crystal; system; theory; remark; result
surface-hydroxylated m-HfO2(-111) (2.3 OH_t and 2.3 OH_br per nm²); "surface Hf atom (bonded to 6 O, and to N of the adsorbate; 1.5 Å below the adsorbate-free surface's top heavy atom; one of 2 alike) beside intact adsorbed SiH2(NHtBu)2, surface concentration Γ = 0.76 nm⁻²"; r2SCAN ΔSCF on r2SCAN+rVV10 geometries; "its lab check passed, but had no case like this; less sure for a transition metal in a compound"; "Hf 4f7/2 binding energy shift relative to the substrate peak -0.05 eV; initial-state contribution to the substrate-referenced hafnium 4f7/2 binding-energy shift -0.09 eV; final-state (screening) contribution to the Hf 4f7/2 binding energy shift from the substrate line 0.04 eV"
low-cristobalite SiO2 (101) facet terminated by single silanols at 4.9/nm²; "Hf atom (in CHCl2HfO2; bonded to 2 O and 2 Cl, and to 2 O of the surface) of the adsorbed product of the step O-HfCl3* + HCOOH → O-HfCl2(O2CH)* + HCl (earlier: HfCl4 binds at O-H and loses Cl as HCl), surface concentration Γ = 0.61 nm⁻²"; PBEsol ΔSCF on r2SCAN+rVV10 geometries; "not checked against measurements; the product may have lower forms; less sure for a transition metal in a compound"; Hf 4f7/2 binding energy shift relative to Hf bonded to 4 Cl in gas-phase HfCl4 -0.94 eV